1. tetragonal Mg<sub>12</sub>InSn<sub>3</sub> [P4/mmm], neutral Mg monovacancy (VMg) (site 5 of 5), 32-atom supercell, elemental reference states: DFT (r2SCAN) (remark: doubtful) formation energy E<sub>f</sub> 0.61 eV